With PBEsol, we obtain for Sr2Ca2Zn2BiAs3 (Cm) (remark: doubtful: the gap is so narrow that the bands may be inverted) a hole conductivity effective mass (directional harmonic mean) of 0.127 m_e.